Compound, Symmetry, Theory, Total magnetic moment per atom [μB/atom]
SrLaO2Br, "Cmcm, no. 63", r2SCAN+D3, 0.00
Li2MnO2, "P1, no. 1", r2SCAN+rVV10, 0.00
RbBeAuS2, "Cccm, no. 66", HSEsol, 0.00
FeNiBe2Si, I4mm, r²SCAN, 0.00
LaI2Br, "P-1, no. 2", r2SCAN+rVV10, 0.00
Cs2SiTe3O12, R-3m, r²SCAN, 0.00
Cd2Ti4N3, "R-3m, no. 166", r²SCAN, 0.00
MgPtSi, "P-62m, no. 189", r²SCAN, 0.00
Sr4Ni2Mn2O11, "R-3m, no. 166", r²SCAN, 0.00
CaC2-type LuC2, I4/mmm, r²SCAN, 0.00
Ti6ZnAl, P-6m2, GGA-PBE, 0.00
LiTiO(AsO4), "Aem2, no. 39", r²SCAN, 0.00